DFT results

crystal; space group; theory; B0 [GPa]
CdPb2Se4Sn; Cmmm; PET-MAD-S 1.6 (machine-learned potential); 51
Ag6CdGe; P4/mmm; PET-OMat-S (machine-learned potential); 80
Pb3HgSSe3; Cm; LDA; 31
CoH5Sr2; I4mm; r²SCAN; 47
IrO6Sr2Zr; C2/m; PBEsol; 179
CdFeIr2; Fm-3m; PBEsol; 231
Ga5PbSr5; P-6m2; PET-MAD-S 1.6 (machine-learned potential); 37
SeSiZn; P3m1; PBEsol; 69
AgCu2S4Sb; I-42m; PET-MAD-S 1.6 (machine-learned potential); 68
YAgCuIn; F-43m; vdW-DF3-opt1; 93
IrPtNi2Al4; R-3m; PET-OMat-S (machine-learned potential); 178
CsF4P; C2; PET-MAD-S 1.6 (machine-learned potential); 15